{"compound": "C54 titanium disilicide", "space_group": "Fddd", "system": "biaxial ε∥ = -1.2%, (001) plane", "method": "HSE06", "lowest Γ-point phonon frequency excluding acoustic modes (imaginary reported as negative) [cm-1]": 201.9}
{"compound": "Cd3ZnS2Te2", "space_group": "P3m1", "system": "at 1.5 GPa", "method": "Stillinger-Weber (force field)", "lowest Γ-point phonon frequency excluding acoustic modes (imaginary reported as negative) [cm-1]": 44.33}
{"compound": "ScGaN2", "space_group": "R-3m", "system": "uniaxial strain ε = +2% along [0001]", "method": "PBEsol", "lowest Γ-point phonon frequency excluding acoustic modes (imaginary reported as negative) [cm-1]": 122.5, "average lattice thermal conductivity at 300 K [W m-1 K-1]": 9.043, "in-plane (⊥ c) lattice thermal conductivity at 300 K [W m-1 K-1]": 9.849, "κph ∥ c at 300 K [W m-1 K-1]": 7.431, "orientation-averaged phonon thermal conductivity at 300 K for isotopically pure material [W m-1 K-1]": 9.080}
{"compound": "MgLi2SnSSe3", "space_group": "Cm", "method": "PBEsol", "lowest Γ-point phonon frequency excluding acoustic modes (imaginary reported as negative) [cm-1]": 64.89, "average high-frequency dielectric constant": 5.425, "long-wavelength index of refraction (isotropic average)": 2.329}